First-principles data

Task: estimate the DFT-HSE06 result for Cr3Mo5 in Im-3m.
Answer: D(E) averaged from about 0.2 eV below to about 0.2 eV above EF 0.288 states/eV per atom

Q: What does DFT-r2SCAN give for BaPdSb2 in Cmcm?
A: The E_form is -0.91 eV atom⁻¹.

Q: What does DFT-PBEsol give for Ta4SnC2Te in P-6m2, #187?
A: The E_form is -0.37 eV atom⁻¹.

Q: What does rVV10 give for XeC2O4F2 in C2/m, #12?
A: The unit-cell parameter a is 6.257 Å, the lattice parameter b is 10.04 Å, the unit-cell edge length c is 4.815 Å, the theoretical density is 2.827 g/cc, the mean nearest-neighbour (NN) spacing is 1.468 Å and the angle β between the conventional lattice vectors a and c is 91.79 °.

Task: estimate the AM05 result for PdNi4Cu4In3 in P3m1, #156 (under 3 GPa).
Answer: D(E) averaged from about 0.4 eV below to about 0.4 eV above EF 0.535 states/eV per atom

Q: What does MVS give for CoCu3Sn4 in P-3m1?
A: The D(E) averaged from about 0.2 eV below to about 0.2 eV above EF is 0.390 states/eV per atom.

Task: estimate the MACE-MPA-0 (machine-learned potential) result for CaLa2IrO6 in R-3, #148 (with the lattice vectors of CaLa2CoO6).
Answer: elastic constant C11 261.5 GPa, elastic constant C12 166.3 GPa, elastic constant C13 125.4 GPa, elastic constant C33 185.7 GPa and elastic constant C44 3.80 GPa

Q: What does DFT-PBEsol give for CsInHgSe2 in Cmme, #67?
A: The volume is 34.5 Å^3/atom.